Calculated properties

We ran PBE0@PBE on Cs2PdCl4 [P4/mmm] and found that its calculated gap between filled and empty levels is 4.072 eV. We ran DFT (PBE) on the InAlBi2(11-20) surface [R-3m] (6.4 Å thick layer) and found that its density of states within about 0.2 eV of the Fermi level is 0.764 states/eV per atom. We ran BLYP on the BaSi(100) surface [Cmcm] (7.4 Å thick layer) and found that its calculated band gap is 0.00 eV. When RbBr [Pm-3m] is calculated with PBE+D3(BJ) (remark: doubtful: it includes the strain energy of another functional's geometry), the formation energy is -1.97 eV per atom. Experimentally, RbBr (cubic, Fm-3m) has a formation enthalpy of -2.045 eV/atom (298 K). We ran WC on the Sc4InN5(110) surface [I4/mmm] (6.8 Å thick layer) and found that its ionization energy is 3.63 eV. When the neutral point defect Va_N (next to 3 Al and 3 Ga) in GaAl2N3 [P-3m1] (periodic cell with 24 atoms) is calculated with DFT (r2SCAN), the mean outward shift of the defect site's first shell of neighbours is -0.019 Å and the largest shift of a host atom is 0.089 Å. We ran DFT (PBEsol) on the TiGeO4(010) surface [Cmmm] (9.6 Å thick layer) and found that its electron affinity is 6.70 eV. When a thin (111)-oriented layer of Pt3Zn (approx. thickness 9 Å, Al instead of the outermost Zn) is calculated with DFT (PBEsol), the work function is 5.26 eV. We ran DFT (PBE) on the neutral point defect Va_N (next to 1 Ga) in Sr6AlGaN6 [P-6] (periodic cell with 28 atoms) (remark: doubtful: the moment doesn't fit the electron count, so bands are partly filled on this k-mesh) and found that its calculated widest gap near the Fermi level is 0.545 eV and its calculated gap between filled and empty levels is 0.000 eV. When the AgInSn(010) surface [Amm2] (8.7 Å thick layer) is calculated with PBE+D3 (remark: doubtful), the density of states within about 0.2 eV of the Fermi level is 0.338 states/eV per atom. When Ti2Sn2AsSe7 [P3m1] (intermediate defect pair) is calculated with PBE+D3(BJ), the lattice constant a is 7.345 Å, the lattice constant c is 11.74 Å and the shortest distance between the two As atoms is 5.002 Å. We ran DFT (r2SCAN) on the point defect Sn_Al in NaAlSi [P4/nmm] (1/8 substitution) and found that its lattice constant a is 4.173 Å, its lattice constant c is 7.289 Å, its mean distance from the doped site to its 4 nearest neighbours is 2.679 Å and its change in volume per atom is 3.073 %. We ran DFT (PBEsol) on Cs3P2Br9 [P-3m1] and found that its hole mass (harmonic mean over directions) is 1.014 m_e. We ran DFT (PBE) on the monoclinic WP2(100) surface (3.7 Å thick layer) (remark: doubtful) and found that its density of states within about 0.2 eV of the Fermi level is 0.426 states/eV per atom. When Sn5GeN8 [Pm] is calculated with SevenNet-l3i5 (machine-learned potential), the volume is 16.5 Å³ per atom. When the point defect Si_As in proustite (Ag3AsS3) (25% Si-doped) is calculated with DFT (r2SCAN), the lattice constant a is 10.74 Å, the lattice constant c is 9.115 Å, the mean distance from the doped site to its 3 nearest neighbours is 2.150 Å and the change in volume per atom is 0.066 %. When the (100) surface of TiVGe2Si2 [C2] (6.3 Å film) is calculated with DFT (PBEsol), the work function is 4.32 eV. When the CsI3(001) surface [Pnma] (15.7 Å thick layer) is calculated with MS2, the ionization energy is 6.34 eV. We ran PBE+D3(BJ) on the (10-10) surface of wurtzite CdS [P63mc] (7.3 Å film) and found that its ionization energy is 5.96 eV. As measured, CdS (P63mc) has an ionisation energy of 7.21 eV. When N substituting for O (next to 2 Hf) in GeHf2O6 [C222] (4.17% N) is calculated with DFT (PBE), the lattice constant a is 6.045 Å, the lattice constant b is 10.11 Å, the lattice constant c is 6.573 Å, the mean distance from the doped site to its 2 nearest neighbours is 2.033 Å and the change in volume per atom is 0.630 %. We ran DFT (r2SCAN) on O substituting for N in Mn2Co2N [Cmmm] (1 in 5) and found that its density of states within about 0.4 eV of the Fermi level is 0.597 states/eV per atom, its spin polarisation near the Fermi level is -3.15 %, its net spin moment of the cell is 40 μB and its largest spin moment on one atom is 2.676 μB. When anticotunnite Na2S is calculated with DFT (PBE), the lattice constant a is 7.163 Å, the lattice constant b is 4.328 Å, the lattice constant c is 8.401 Å, the density is 1.990 g/cm³, the mean distance to the nearest neighbour is 2.793 Å and the shortest distance between two atoms is 2.755 Å. Experimentally, Na2S (C1, Fm-3m) has a density of 1.856 g/cm³. When a thin (10-10)-oriented layer of GaSb (approx. thickness 11 Å, P instead of the outermost Sb) is calculated with DFT (PBE), the calculated smallest direct gap is 0.415 eV. When Mo3InTe3 [P63/m] is calculated with HSEsol, the calculated band gap is 0.00 eV. Experimentally, it has a band gap of 0 eV (a metal, no gap).